{"compound": "Mg2Cd2Se3Te", "space_group": "C2", "system": "Sb substituting for Se (site 2 of 2), 1 in 12", "method": "PBEsol+D3(BJ)", "remark": "doubtful", "total magnetization of the cell [Bohr magnetons]": 0.328, "maximum local spin moment [Bohr magnetons]": 0.160}
{"compound": "infinite-layer BaCuO₂", "system": "neutral vacant Cu site (VCu), pure-element reservoirs, 32-atom supercell", "method": "DFT-LDA", "remark": "doubtful: it includes the strain energy of another functional's geometry", "E_form [eV]": 1.50}
{"compound": "Sc4BBr3Cl2", "space_group": "C2/m", "method": "r2SCAN meta-GGA", "length of lattice vector a [Å]": 16.74, "b [Å]": 3.648, "cell parameter along the c axis [Å]": 7.613, "mass per unit volume [g/cc]": 3.665, "average nearest-neighbor distance [Å]": 2.519, "conventional-cell β [degrees]": 102.4}
{"compound": "CaCuAs", "space_group": "I41md", "system": "(110) surface, 5.8 Å film", "method": "GGA-PBEsol", "calculated direct band gap [eV]": 0.669}
{"compound": "ordered Sc₃BiSe₅.₅S₀.₅", "space_group": "Pm, monoclinic", "method": "GGA-PBEsol", "mh* (harmonic average over directions) [mₑ]": 0.552, "ΔE_mix vs. P21/m Sc₃BiS₆ and P21/m Sc₃BiSe₆ [meV per atom]": -1.806}
{"compound": "ordered Hf₀.₅Ti₀.₅O₂", "space_group": "I4₁md, tetragonal", "method": "TM", "volume per atom [Å³ per atom]": 11.5}
{"compound": "Al₂C₂Ti₃W", "space_group": "P3m1, trigonal", "system": "neutral Al-on-C antisite defect (AlC) (next to 6 Ti), simulation box of 32 atoms", "method": "r2SCAN meta-GGA", "mean outward displacement of first-shell atoms from the defect site [Å]": 0.243, "greatest distance moved by any host atom [Å]": 0.256}
{"compound": "Au₄Nb₃Ta₂Zr", "space_group": "Amm2, orthorhombic", "method": "r²SCAN+SOC", "density of states within about 0.4 eV of the Fermi energy [states/eV per atom]": 0.662}
{"compound": "ordered Ta₁.₇₅Nb₀.₂₅N", "space_group": "P3m1, trigonal", "system": "neutral Ta self-interstitial (Taᵢ), simulation box of 48 atoms", "method": "r²SCAN+SOC", "density of states within about 0.4 eV of the Fermi energy [states/eV per atom]": 0.428}
{"compound": "Sr2IrGaO6", "space_group": "C2/m", "method": "MACE-MPA-0 (machine-learned potential)", "B0 [GPa]": 146}
{"compound": "pseudobrookite-type MgO₅Ti₂", "system": "Cu-for-Ti substitution (CuTi), 12.5% Cu doping", "method": "r2SCAN meta-GGA", "total magnetization of the cell [Bohr magnetons]": 1, "maximum local spin moment [Bohr magnetons]": 0.523}
{"compound": "1T-Te₂Ti", "space_group": "P3̄m1, trigonal", "system": "Nb-for-Ti substitution (NbTi), site fraction 1/9", "method": "mBEEF", "remark": "doubtful: it includes the strain energy of another functional's geometry", "substitution energy [eV]": 1.06}
{"compound": "Ag₅IrSc₆", "space_group": "Immm, orthorhombic", "system": "Cd-for-Ag substitution (CdAg) (site 1 of 3), site fraction 1/10", "method": "HSE12s", "density of states within about 0.4 eV of the Fermi energy [states/eV per atom]": 0.560}
{"compound": "Hf₃Se", "space_group": "I4̄, tetragonal", "system": "(100) slab, d_slab = 10.8 Å", "method": "AM05", "remark": "doubtful: it includes the strain energy of another functional's geometry", "surface energy σ [J m⁻²]": 2.03}
{"compound": "CaNi₃Sb₂", "space_group": "C2/m, monoclinic", "system": "(100) slab, d_slab = 14.2 Å", "method": "HSE06 hybrid DFT", "electron work function [eV]": 4.17}
{"compound": "ordered Hf₀.₅Zr₀.₂₅Ti₀.₂₅Se₂", "space_group": "C2/m, monoclinic", "system": "In-for-Hf substitution (InHf), site fraction 1/8", "method": "r²SCAN+D3(BJ)", "length of lattice vector a [Å]": 12.21, "b [Å]": 7.441, "cell parameter along the c axis [Å]": 8.860, "mean dopant-site bond length (CN = 6) [Å]": 2.743, "relative change in mean atomic volume [%]": -0.461}